Q: What does r²SCAN+rVV10 give for Ba4IrAuBr2 (P2/m, No. 10)?
A: The size of the Au NMR quadrupolar coupling CQ is 173 MHz and the highest pure quadrupole resonance frequency of gold is 99.5 MHz.

Q: What does r²SCAN give for RbHg2 (Imma)?
A: The size of the Hg NMR quadrupolar coupling CQ is 53.9 MHz and the highest pure quadrupole resonance frequency of mercury is 27.2 MHz.

Q: What does r²SCAN give for Mg2IrAg2 (I4/mmm, No. 139)?
A: The size of the Ir NMR quadrupolar coupling CQ is 211 MHz and the highest pure quadrupole resonance frequency of iridium is 106 MHz.

Task: estimate the r²SCAN result for CuAuAl (I4mm).
Answer: size of the Au NMR quadrupolar coupling CQ 304 MHz and highest pure quadrupole resonance frequency of gold 152 MHz

Q: What does r²SCAN+rVV10 give for KAuSe2 (P4/mbm)?
A: The size of the Au NMR quadrupolar coupling CQ is 291 MHz and the highest pure quadrupole resonance frequency of gold is 149 MHz.

Q: What does r²SCAN give for ScAu2 (I4/mmm)?
A: The size of the Au NMR quadrupolar coupling CQ is 217 MHz and the highest pure quadrupole resonance frequency of gold is 109 MHz.

Q: What does r²SCAN+rVV10 give for Ba2MnPt3Sb4 (P-4m2, No. 115)?
A: The size of the Mn NMR quadrupolar coupling CQ is 1.45 MHz and the highest pure quadrupole resonance frequency of manganese is 0.436 MHz.

Q: What does r²SCAN give for Cu4AuZn (P6/mmm, No. 191)?
A: The size of the Au NMR quadrupolar coupling CQ is 105 MHz and the highest pure quadrupole resonance frequency of gold is 52.7 MHz.

Task: estimate the r²SCAN result for Ca2OsIO6 (C2/m).
Answer: size of the Os NMR quadrupolar coupling CQ 673 MHz and highest pure quadrupole resonance frequency of osmium 339 MHz

Q: What does r²SCAN give for Sr2Au2Pb (Cmmm, No. 65)?
A: The size of the Au NMR quadrupolar coupling CQ is 399 MHz and the highest pure quadrupole resonance frequency of gold is 201 MHz.

Q: What does r²SCAN give for Ca2IrIn3 (P63/mmc, No. 194)?
A: The size of the Ir NMR quadrupolar coupling CQ is 77.7 MHz and the highest pure quadrupole resonance frequency of iridium is 38.8 MHz.

Task: estimate the r²SCAN result for Y2NiAu (Amm2, No. 38).
Answer: size of the Au NMR quadrupolar coupling CQ 313 MHz and highest pure quadrupole resonance frequency of gold 166 MHz

Task: estimate the r²SCAN result for BaAuGe3 (I4mm, No. 107).
Answer: size of the Au NMR quadrupolar coupling CQ 36.4 MHz and highest pure quadrupole resonance frequency of gold 18.2 MHz

Task: estimate the r²SCAN result for Ti2Ni9Ir (C2/m).
Answer: size of the Ir NMR quadrupolar coupling CQ 218 MHz and highest pure quadrupole resonance frequency of iridium 110 MHz

Task: estimate the r²SCAN result for Cs2AuIF8 (Immm).
Answer: size of the Au NMR quadrupolar coupling CQ 230 MHz and highest pure quadrupole resonance frequency of gold 116 MHz

Task: estimate the r²SCAN result for La2Y6Mg (Pnnm, No. 58).
Answer: size of the Mg NMR quadrupolar coupling CQ 1.94 MHz and highest pure quadrupole resonance frequency of magnesium 0.583 MHz